Computed values

PBEsol ΔSCF on r²SCAN+rVV10 geometries run on (0001) surface of β-Si₃N₄ with NH₂ and NH coverages of 6.0 and 6.0 nm⁻², N atom (in a molecule with no bond to the surface; bonded to C and Mo; one of 2 alike) of intact adsorbed Mo(NtBu)2(NMe2)2, adsorbed at a surface density of 0.67 × 10¹⁴ per cm² (remark: its lab check passed, but had no case like this) finished: core-level N 1s binding energy (from the vacuum level of the adsorbate-free surface, calibrated to one measured line) = 401.69 eV, core-level N 1s binding-energy shift (relative to the substrate's own line) = 1.14 eV
RPBE ΔSCF on r²SCAN+rVV10 geometries run on bare TiN(100), N atom (bonded to 2 C and Sn; N-C 1.44 to 1.45 Å, N-Sn 2.03 Å; one of 2 alike) of intact adsorbed Sn(NMe2)4, coverage 0.86 per nm² (remark: its lab check passed, but had no case like this; at best metastable, as a reacted form is lower; the hole is probably overscreened in this small cell) finished: core-level N 1s binding energy (from the Fermi level, calibrated to one measured line) = 399.11 eV, core-level N 1s binding-energy shift (relative to the substrate's own line) = 1.89 eV
HSE06 ΔSCF on r²SCAN+rVV10 geometries run on aminated m-HfO₂(001) surface with bridging NH₂ and bridging OH coverages of 3.8 and 3.8 nm⁻², respectively, surface N atom (bonded to H and 2 Hf, and to Mo of the adsorbate; 0.1 Å above the adsorbate-free surface's top heavy atom) beside the adsorbed product of the step N-H* + MoO2Cl2 → N-MoO2Cl* + HCl, adsorbed at a surface density of 0.95 × 10¹⁴ per cm² (remark: its lab check passed, but had no case like this; the surface is metastable, as it has a lower form; the product may have lower forms) finished: core-level N 1s binding energy (from the vacuum level of the adsorbate-free surface, calibrated to one measured line) = 401.74 eV
r²SCAN ΔSCF on r²SCAN+rVV10 geometries run on amorphous Ta₂O₅ with 4.7 OH groups/nm², N atom (in C8H26HfN4; bonded to H, 2 C and Hf; donating an H bond to O; one of 2 alike) of reacted Hf(NMe2)4 (turned into C8H26HfN4 (with H2 from the slab, on O)), adsorbed at a surface density of 0.79 × 10¹⁴ per cm² (remark: its lab check passed, but had no case like this; one small patch, and a learned potential made the glass; the surface is metastable, as it has a lower form; other products may be lower) finished: core-level N 1s binding energy (from the vacuum level of the adsorbate-free surface, calibrated to one measured line) = 404.84 eV
r²SCAN ΔSCF on r²SCAN+rVV10 geometries run on OH-terminated m-ZrO₂(-111) (4.5 bridging OH nm⁻²), N atom (bonded to 2 C and Sn; one of 2 alike) of intact adsorbed Sn(NMe2)4, adsorbed at a surface density of 0.75 × 10¹⁴ per cm² (remark: its lab check passed, but had no case like this; a bond of the surface opens) finished: core-level N 1s binding energy (from the vacuum level of the adsorbate-free surface, calibrated to one measured line) = 402.08 eV
HSE06 ΔSCF on r²SCAN+rVV10 geometries run on pristine InP (110) facet, N atom (bonded to 2 C and Hf; one of 2 alike) of intact adsorbed Hf(NMe2)4, adsorbed at a surface density of 0.68 × 10¹⁴ per cm² (remark: its lab check passed, but had no case like this) finished: core-level N 1s binding energy (from the vacuum level of the adsorbate-free surface, calibrated to one measured line) = 402.88 eV
r²SCAN ΔSCF on r²SCAN+rVV10 geometries run on bare Ge(100) in the p(2×2) buckled-dimer reconstruction, N atom (bonded to 3 H, and to Ge of the surface) of intact adsorbed NH3, adsorbed at a surface density of 0.78 × 10¹⁴ per cm² finished: core-level N 1s binding energy (from the vacuum level of the adsorbate-free surface, calibrated to one measured line) = 406.17 eV
HSE06 ΔSCF on r²SCAN+rVV10 geometries run on hydroxylated α-Al2O3(0001), with 15.3 bridging OH per nm², N atom (in a molecule with no bond to the surface; bonded to 2 C) of intact adsorbed 1,2,4-triazole, coverage 0.73 per nm² finished: core-level N 1s binding energy (from the vacuum level of the adsorbate-free surface, calibrated to one measured line) = 403.70 eV
r²SCAN ΔSCF on r²SCAN+rVV10 geometries run on surface of dried amorphous SiO₂, with exposed Si atoms under strain and 1.4 free OH per square nanometre, N atom (bonded to 2 H and C, and to Si of the surface; donating an H bond to O) of intact adsorbed (3-aminopropyl)triethoxysilane, adsorbed at a surface density of 0.69 × 10¹⁴ per cm² (remark: its lab check passed, but had no case like this; one small patch, and a learned potential made the glass; the surface is metastable, as it has a lower form) finished: core-level N 1s binding energy (from the vacuum level of the adsorbate-free surface, calibrated to one measured line) = 406.95 eV
RPBE ΔSCF on r²SCAN+rVV10 geometries run on clean (010)-oriented NiSi surface (Pnma convention, b shorter than a and c), N atom (bonded to 2 C and Ta; N-C 1.45 to 1.46 Å, N-Ta 2.05 Å) of intact adsorbed Ta(NMe2)5, adsorbed at a surface density of 0.44 × 10¹⁴ per cm² (remark: its lab check passed, but had no case like this; the thin slab distorts; the surface is metastable, as it has a lower form; at best metastable, as a reacted form is lower; a charge-transfer final state, so the main line may lie higher) finished: core-level N 1s binding energy (from the Fermi level, calibrated to one measured line) = 398.81 eV
HSE06 ΔSCF on r²SCAN+rVV10 geometries run on pristine AlN (10-10) facet, N atom (in C6H18N3Ti; bonded to 2 C and Ti) of the adsorbed product of the step Ti(NMe2)4 → Ti(NMe2)3* + NMe2*, adsorbed at a surface density of 1.08 × 10¹⁴ per cm² (remark: its lab check passed, but had no case like this; the product may have lower forms) finished: core-level N 1s binding energy (from the vacuum level of the adsorbate-free surface, calibrated to one measured line) = 402.99 eV, core-level N 1s binding-energy shift (relative to the substrate's own line) = 1.87 eV
PBEsol ΔSCF on r²SCAN+rVV10 geometries run on hydroxylated hexagonal La2O3(0001), with 10.0 OH per nm², N atom (in C6H6N; bonded to H and C, and to 2 La of the surface) of the adsorbed product of the step OH* + aniline → NHPh* + H2O, coverage 0.83 per nm² (remark: its lab check passed, but had no case like this; one of several forms of this termination; the surface is metastable, as it has a lower form; the product may have lower forms; a little less sure, as it converged slowly) finished: core-level N 1s binding energy (from the vacuum level of the adsorbate-free surface, calibrated to one measured line) = 400.88 eV
PBEsol ΔSCF on r²SCAN+rVV10 geometries run on bare W(110), N atom (bonded to 2 C and Sn, and to W of the surface; one of 2 alike) of intact adsorbed Sn(NMe2)4, coverage 0.88 per nm² (remark: its lab check passed, but had no case like this; at best metastable, as a reacted form is lower) finished: core-level N 1s binding energy (from the Fermi level, calibrated to one measured line) = 398.27 eV
RPBE ΔSCF on r²SCAN+rVV10 geometries run on Mo(110) with half a monolayer of O adsorbed at three-fold hollows in a (2×1) pattern, N atom (in C9H24N3Zr; bonded to 2 C and Zr, and to 2 Mo of the surface) of reacted Zr(NEtMe)4 (split into C9H24N3Zr (on Mo and O) and C3H8N (on Mo)), adsorbed at a surface density of 0.55 × 10¹⁴ per cm² (remark: its lab check passed, but had no case like this; other products may be lower) finished: core-level N 1s binding energy (from the Fermi level, calibrated to one measured line) = 398.56 eV
HSE06 ΔSCF on r²SCAN+rVV10 geometries run on pristine GaN (10-10) facet, surface N atom (bonded to H and 3 Ga; level with the adsorbate-free surface's top heavy atom) beside reacted H2O2 (split into HO2 (on Ga) and H (on N)), adsorbed at a surface density of 1.01 × 10¹⁴ per cm² (remark: its lab check passed, but had no case like this; other products may be lower) finished: core-level N 1s binding energy (from the vacuum level of the adsorbate-free surface, calibrated to one measured line) = 402.74 eV, core-level N 1s binding-energy shift (relative to the substrate's own line) = 0.95 eV
r²SCAN ΔSCF on r²SCAN+rVV10 geometries run on bare C54-TiSi2(001), N atom (bonded to 2 C and Ti, and to Ti of the surface; one of 2 alike) of intact adsorbed Ti(NMe2)4, coverage 0.64 per nm² (remark: its lab check passed, but had no case like this; the thin slab distorts; the surface is metastable, as it has a lower form; partly dissociated, with a bond stretched by over 18%) finished: core-level N 1s binding energy (from the Fermi level, calibrated to one measured line) = 398.08 eV
r²SCAN ΔSCF on r²SCAN+rVV10 geometries run on Si0.5Ge0.5(100)-(2×1), with one H on each dimer atom, N atom (in C9H17N2Zr; bonded to 2 C and Zr; one of 2 alike) of the adsorbed product of the step Si-H* + ZrCp(NMe2)3 → Si-Zr(C5H5)(NMe2)2* + HNMe2, coverage 0.82 per nm² (remark: its lab check passed, but had no case like this; one random arrangement of the alloy; the product may have lower forms) finished: core-level N 1s binding energy (from the vacuum level of the adsorbate-free surface, calibrated to one measured line) = 402.66 eV
r²SCAN ΔSCF on r²SCAN+rVV10 geometries run on O(2×2)/Ru(0001) surface with hcp-site O at 1/4 ML coverage, N atom (bonded to 2 C and Mo, and to Ru of the surface; one of 2 alike) of intact adsorbed Mo(NtBu)2(NMe2)2, adsorbed at a surface density of 0.57 × 10¹⁴ per cm² (remark: its lab check passed, but had no case like this) finished: core-level N 1s binding energy (from the Fermi level, calibrated to one measured line) = 397.96 eV
HSE06 ΔSCF on r²SCAN+rVV10 geometries run on bare Si(100) in the p(2×2) buckled-dimer reconstruction, N atom (bonded to 2 C and Hf, and to Si of the surface; one of 2 alike) of intact adsorbed Hf(NEtMe)4, adsorbed at a surface density of 0.42 × 10¹⁴ per cm² (remark: its lab check passed, but had no case like this) finished: core-level N 1s binding energy (from the vacuum level of the adsorbate-free surface, calibrated to one measured line) = 404.27 eV
HSE06 ΔSCF on r²SCAN+rVV10 geometries run on TiO₂(101) (anatase, clean surface), N atom (bonded to H and 2 C; donating an H bond to O) of intact adsorbed pyrrole, adsorbed at a surface density of 0.86 × 10¹⁴ per cm² finished: core-level N 1s binding energy (from the vacuum level of the adsorbate-free surface, calibrated to one measured line) = 405.48 eV
LAK ΔSCF on r²SCAN geometries run on amorphous Ta2O5 between TiN(001) electrodes with 5.2 more O per nm², N atom (bonded to 4 Ti at 2.08 to 2.17 Å and 1 Al at 2.09 Å; bonded to the added Al; in the electrode's outer plane) at Al on Ti's site (0.3 Å outside the electrode's outer plane) in a stack (remark: atoms' shifts narrowly missed their lab check; one small model of the interface) finished: core-level N 1s binding energy (from the Fermi level, calibrated to one measured line) = 396.18 eV, core-level N 1s binding-energy shift (relative to the mean line inside the electrode without the defect) = -1.03 eV
RPBE ΔSCF on r²SCAN+rVV10 geometries run on bare Pd(111), N atom (bonded to 2 C and Hf, and to Pd of the surface; one of 2 alike) of intact adsorbed Hf(NMe2)4, coverage 0.95 per nm² (remark: its lab check passed, but had no case like this) finished: core-level N 1s binding energy (from the Fermi level, calibrated to one measured line) = 397.77 eV
PBEsol ΔSCF on r²SCAN+rVV10 geometries run on pristine MgO (100) facet, N atom (bonded to 2 C and Si, and to Mg of the surface) of intact adsorbed SiH3(NMe2), adsorbed at a surface density of 0.71 × 10¹⁴ per cm² (remark: its lab check passed, but had no case like this) finished: core-level N 1s binding energy (from the vacuum level of the adsorbate-free surface, calibrated to one measured line) = 403.20 eV
LAK ΔSCF on r²SCAN geometries run on metal-insulator-metal stack (amorphous ZrO₂, TiN(001) electrodes, O excess of 5.2 atoms/nm²), N atom (bonded to 6 Ti at 2.12 to 2.27 Å; 2.9 Å from the defect's centre; 2.2 Å into the electrode from the electrode's outer plane) at O on N's site (in the electrode's outer plane) in a stack (remark: atoms' shifts narrowly missed their lab check; one small model of the interface) finished: core-level N 1s binding energy (from the Fermi level, calibrated to one measured line) = 396.89 eV, core-level N 1s binding-energy shift (relative to the mean line inside the electrode without the defect) = -0.34 eV